Calculations on HfCl4 adsorbed on a full inhibitor layer of pivalic acid (bound by tBuCOOH + OH* → C5H9O2* + H2O; 2.8 per nm²), less one molecule per cell, on a-SiO2 (4.1 OH/nm²) (lateral cell area: 1.45 nm²) with r2SCAN+rVV10 (remark: one patch of a glass that a learned potential made; the slab has a lower form) yield a shortest Cl–H distance between the molecule and the surface (Cl in the molecule, H in the surface) of 2.31 Å, a closest approach of the molecule's Hf to any inhibitor O atom of 2.15 Å, a precursor Hf height above the top non-hydrogen atom of the undisturbed layer of -1.6 Å and a Bader net charge of the adsorbate of -0.05 e.